ZB gallium arsenide, point defect v<sub>Ga</sub>, charge -2, spin 1/2, about C3v symmetry, nucleus: As with 3 Ga at 2.45 to 2.46 Å, with the most spin by DD-PBE0 on HSE06 geometries (remark: sensitive to the k-mesh; the isotropic part lacks core polarization) → isotropic hyperfine coupling to arsenic-75 290 MHz, ⁷⁵As anisotropic HFCC (A∥ − A<sub>iso</sub>)/2 141 MHz